First-principles data

When ZnAlBS4 (I-4) is calculated with r2SCAN, the modulus of rigidity (G) is 36.4 GPa, the E-modulus is 92.7 GPa, the ν is 0.27, the crystal density is 2.93 g/cm^3, the hydrostatic bulk modulus is 68.2 GPa and the universal elastic anisotropy index is 1.2.